First-principles data

With PBE+rVV10L, we obtain for ScRh6C2Te2 (Pm, no. 6) a density of states within about 0.4 eV of the Fermi level of 0.550 states/eV per atom. With GGA-PBEsol, we obtain for MnCoPt (I4mm, no. 107) (lattice fixed to that of MnCoNi) a density of states within about 0.4 eV of the Fermi level of 0.970 states/eV per atom and a largest spin moment on one atom of 1.684 μB. Calculations on Fe3Co2Ni7 (P-4m2, no. 115) (+2.4% biaxial strain parallel to (001)) with GGA-PBEsol yield a density of states within about 0.4 eV of the Fermi level of 0.813 states/eV per atom, a spin polarisation near the Fermi level of -51.84 %, a largest spin moment on one atom of 2.782 μB, an energy relative to the unstrained cell of 9.120 meV/atom and a mean in-plane stress, positive in tension of 5.558 GPa. With GGA-PBEsol, we obtain for ZrTi3Si8 (Amm2) (+0.75% uniaxial strain along [100]) (remark: doubtful: the average over energy may be far from the value at the Fermi level itself, and can even change the other way) a density of states within about 0.4 eV of the Fermi level of 0.284 states/eV per atom. With GGA-PBEsol, we obtain for ZnCrTe2 (Pmmm, no. 47) (remark: not the ground state) a density of states within about 0.4 eV of the Fermi level of 0.554 states/eV per atom and a largest spin moment on one atom of 3.405 μB. With GGA-PBEsol, we obtain for Ni3Sb2PBr (C2, no. 5) a density of states within about 0.4 eV of the Fermi level of 0.524 states/eV per atom. Calculations on Zr3W2Si3 (P63/mcm) with optB88-vdW yield a density of states within about 0.4 eV of the Fermi level of 0.544 states/eV per atom. With revPBE, we obtain for ZrTa5C6 (P-3m1, no. 164) a density of states within about 0.4 eV of the Fermi level of 0.299 states/eV per atom. Calculations on CrTiCN (Cm, no. 8) (+2.4% biaxial strain parallel to (001)) with GGA-PBEsol yield a density of states within about 0.4 eV of the Fermi level of 0.366 states/eV per atom, a largest spin moment on one atom of 1.615 μB, an energy relative to the unstrained cell of 18.43 meV/atom and a mean in-plane stress, positive in tension of 13.48 GPa. With GGA-PBEsol, we obtain for Ta7NbC2N2 (Pm) (-1.2% biaxial strain in the (010) plane) a density of states within about 0.4 eV of the Fermi level of 0.355 states/eV per atom, an energy relative to the unstrained cell of 6.844 meV/atom and a mean in-plane stress, positive in tension of -6.772 GPa. With GGA-PBEsol, we obtain for TaNbP2 (Cm, no. 8) a density of states within about 0.4 eV of the Fermi level of 0.235 states/eV per atom and an energy relative to the Pmm2 order of 0.108 meV/atom. With GGA-PBEsol, we obtain for MnFeCoNi (Pmm2, no. 25) (uniaxial strain ε = -0.8% along [100]) a density of states within about 0.4 eV of the Fermi level of 1.270 states/eV per atom, a largest spin moment on one atom of 2.293 μB, an energy relative to the unstrained cell of 0.684 meV/atom and a uniaxial stress, positive in tension of -2.412 GPa. With r²SCAN, we obtain for GdErV2O8 (I-4m2, no. 119) a density of states within about 0.4 eV of the Fermi level of 0.235 states/eV per atom, a spin polarisation near the Fermi level of -100 % and a largest spin moment on one atom of 6.881 μB. With LDA+U, we obtain for ZnNi2O4 (Fd-3m) a density of states within about 0.4 eV of the Fermi level of 0.404 states/eV per atom, a spin polarisation near the Fermi level of 99.98 % and a largest spin moment on one atom of 1.311 μB. With vdW-DF, we obtain for Ta2NbN3 (P-62c, no. 190) a density of states within about 0.4 eV of the Fermi level of 0.111 states/eV per atom. With SCAN, we obtain for ZnMn2Te4 (Fd-3m, no. 227) a density of states within about 0.4 eV of the Fermi level of 0.324 states/eV per atom, a spin polarisation near the Fermi level of 91.73 % and a largest spin moment on one atom of 4.108 μB.